DFT results

Compound; Symmetry; Method; Result
CaTaNO₂; Pmc2₁, no. 26; PBEsol; "arithmetic mean of the Voigt and Reuss shear moduli 88.54 GPa; aggregate Young's modulus Y (VRH) 224.2 GPa; Poisson's ratio (Voigt–Reuss–Hill average) 0.266; vL (polycrystal) 6.256 km s⁻¹; polycrystalline transverse sound velocity 3.530 km s⁻¹; Debye temperature (elastic) 504.0 K"
CuIn₂AsTe₂; I4̄m2, no. 119; PBEsol; "arithmetic mean of the Voigt and Reuss shear moduli 22.12 GPa; aggregate Young's modulus Y (VRH) 58.11 GPa; C11 86.45 GPa; C12 27.52 GPa; C13 42.27 GPa; C33 70.71 GPa"
SrAsP2; P-1; PBEsol; "arithmetic mean of the Voigt and Reuss shear moduli 27.03 GPa; aggregate Young's modulus Y (VRH) 68.58 GPa; Poisson's ratio (Voigt–Reuss–Hill average) 0.269; vL (polycrystal) 4.573 km s⁻¹; polycrystalline transverse sound velocity 2.572 km s⁻¹; Debye temperature (elastic) 300.4 K"
SrCaMo₂O₈; I4̄, no. 82; LDA; "arithmetic mean of the Voigt and Reuss shear moduli 37.19 GPa; aggregate Young's modulus Y (VRH) 98.04 GPa; highest zone-center phonon frequency of the computed cell 895.1 cm^-1; Poisson's ratio (Voigt–Reuss–Hill average) 0.318; vL (polycrystal) 5.419 km s⁻¹; polycrystalline transverse sound velocity 2.798 km s⁻¹"